Calculated properties

Compound	Symmetry	Case	Theory	Cell volume per atom [A^3/atom]
ordered Ga0.5Al0.5BSb2	Pmm2	+1% (001) biaxial strain	AM05	23.4
Cu3Ag2	R-3m	-	optB88-vdW	15.4
CdLi2SiTe4	I-42m	-	MS1	30.6
MgYScAu2	I-4m2	-	SevenNet-0 (machine-learned potential)	23.1
WV5C3	P3m1	-	DFT-HSE06	10.8
ordered Nb0.5Ta0.5C	P4mm	-	BEEF-vdW	11.3
GaZn2SrGe	Fmm2	-	DFT-r2SCAN	20.0
CdMg2Se2Te	Cmc21	-3% uniaxial strain parallel to [100]	PET-OMat-S (machine-learned potential)	29.7